Computed values

Sn (tin) in P6/mmm | DFT-r2SCAN | resistivity–mean free path product along the worst axis 7.52 ×10⁻¹⁶ Ω m²
K<sub>4</sub>BaSi<sub>3</sub>O<sub>9</sub> in Ama2 | DFT-r2SCAN | Si–O nearest-neighbor distance 1.59 Å | Ba–O nearest-neighbor distance 2.54 Å | K–O nearest-neighbor distance 2.63 Å
Tc<sub>2</sub>O<sub>5</sub>F<sub>4</sub> in P2<sub>1</sub>/c | r²SCAN+rVV10 | average Bader charge of Tc 2.75 e | average Bader charge of O -0.62 e | average Bader charge of F -0.60 e
VMn<sub>5</sub>Al<sub>4</sub> in P4/mmm | DFT-r2SCAN | orbital-resolved DOS at E<sub>F</sub> for V 3d (eV⁻¹ per V atom) 0.34 | orbital-resolved DOS at E<sub>F</sub> for Mn 3d (eV⁻¹ per Mn atom) 0.57 | orbital-resolved DOS at E<sub>F</sub> for Al 3p (eV⁻¹ per Al atom) 0.19
C<sub>13</sub>H<sub>10</sub>ClI<sub>2</sub>N in C2/c | r²SCAN+rVV10 | H–N nearest-neighbor distance 1.04 Å | C–H nearest-neighbor distance 1.08 Å | C–N nearest-neighbor distance 1.35 Å | d<sub>NN</sub>(C–C) 1.37 Å | H–Cl nearest-neighbor distance 2.04 Å | d<sub>NN</sub>(I–I) 2.79 Å
Zr<sub>2</sub>RuAl<sub>3</sub> in R-3m | DFT-r2SCAN | lightness (L*) 78 | redness (a*) 2 | b* value 5 | C* 6
SrIr<sub>2</sub>Zn<sub>2</sub> in I4/mmm | DFT-r2SCAN | lightness (L*) 81 | redness (a*) 0.00 | b* value 1 | C* 1
HfGaAl in Cmmm | DFT-r2SCAN | lightness (L*) 78 | redness (a*) -1 | b* value 0.00 | C* 1
C12H8MnN2Se3Sn in P-1 | r²SCAN+rVV10 | average Bader charge of N -1.37 e | average Bader charge of H 0.09 e | average Bader charge of Mn 1.26 e | average Bader charge of Sn 1.28 e | average Bader charge of C 0.17 e | average Bader charge of Se -0.84 e
Pd<sub>17</sub>Se<sub>15</sub> in Pm-3m | DFT-r2SCAN | average Bader charge of Pd 0.18 e | average Bader charge of Se -0.20 e
Sc<sub>7</sub>Zr<sub>2</sub> in Cmcm | DFT-r2SCAN | orbital-resolved DOS at E<sub>F</sub> for Sc 3d (eV⁻¹ per Sc atom) 0.85 | orbital-resolved DOS at E<sub>F</sub> for Zr 4d (eV⁻¹ per Zr atom) 1.05
CaMnRuO<sub>6</sub> in P312 | r²SCAN+U | lightness (L*) 62 | redness (a*) 3 | b* value 9 | C* 10
KNaMnH<sub>9</sub> in Pnma | DFT-HSE06 | theoretical lowest direct bandgap 5.68 eV | theoretical band-gap energy (incl. SOC) 5.53 eV
Sr<sub>2</sub>NiPd<sub>4</sub>Sn<sub>3</sub> in P-4m2 | DFT-r2SCAN | resistivity–mean free path product along the worst axis 50.4 ×10⁻¹⁶ Ω m²
Nb5Sb in Cmmm | DFT-r2SCAN | mean Bader atomic volume of niobium 17.5 Å^3 | mean Bader atomic volume of antimony 23.5 Å^3
Sc<sub>2</sub>MnZn<sub>3</sub> in P6<sub>3</sub>/mmc | DFT-r2SCAN | slope of ln(magnetic moment) vs. ln(volume) 0.65 | bulk modulus B 86.1 GPa